{"compound": "Ag1 Ga1 Se3 Zn1", "space_group": "Cm", "method": "a fit to the RPA's screening (on r2SCAN's bands)", "inverse range of the screening [Å⁻¹]": 1.22}
{"compound": "AgZn2AlTe4", "space_group": "I-42m", "method": "a fit to the RPA's screening (on r2SCAN's bands)", "inverse range of the screening [Å⁻¹]": 1.17}
{"compound": "P1 S4 Sb1", "space_group": "P1̄", "method": "a fit to the RPA's screening (on r2SCAN's bands)", "inverse range of the screening [Å⁻¹]": 1.20}
{"compound": "Al2 Mg2 S1 Se4", "space_group": "P3̄m1", "method": "a fit to the RPA's screening (on r2SCAN's bands)", "inverse range of the screening [Å⁻¹]": 1.21}